DFT results

InAlN2 (space group I-42d), neutral O interstitial, 32-atom cell, from the pure elements by SevenNet-l3i5+D3(BJ) (machine-learned potential) => defect formation energy 1.02 eV
MgAgAs-type PtTiGe, Al_Ge, 1 out of 8 by DFT-PBE => length of lattice vector a 5.993 angstrom, average nearest-neighbor distance at the 4-coordinate dopant site 2.585 angstrom, volume change per atom 0.306 %
rhombohedral Fe3Y (space group R-3m) by SevenNet-l3i5 (machine-learned potential) => E_f -0.14 eV per atom
tetragonal In2SbP (space group P-4m2) by MACE-MPA-0+D3(BJ) (machine-learned potential) => maximum zone-centre phonon frequency ω_max of the modelled cell 294.1 cm⁻¹, mixing enthalpy with respect to F-43m InSb and F-43m InP 33.23 meV atom⁻¹
BiInSb2Te6 (space group Cm), sheet, 2 layers by DFT (LDA) (remark: doubtful) => ionisation energy 5.04 eV
In2TeSe (space group R3m), sheet, 3 layers by DFT (LDA) => calculated Eg 0.41 eV
C15 Zn2Hf by DFT (LDA) => DOS near EF (about ±0.4 eV) 0.925 states/eV per atom
trigonal ZrHf2C3 (space group P-3m1) by PET-OMAD-S (machine-learned potential) => volume 12.4 A^3/atom